Simulation summary

* Al<sub>2</sub>O<sub>3</sub> (R-3c), (01-12) cleavage through a layer of substitutional Sc on Al sites, corundum-type structure, 2.05 Sc per nm² or 1 per 2 primitive cells of the plane, neutral cell, cut between atomic planes 1.35 Å apart, with O outermost on both sides: r2SCAN+rVV10 on r2SCAN geometries (remark: not checked against measurements; may depend on the slab's thickness) E<sub>seg</sub> per Sc atom (bulk → relaxed cleavage surface, negative values weaken cohesion) -1.02 eV, relative shift of the relaxed separation work from the pure-crystal value -7.6 %, relaxed work of separation W<sub>sep</sub> (both surfaces combined) 4.06 J m-2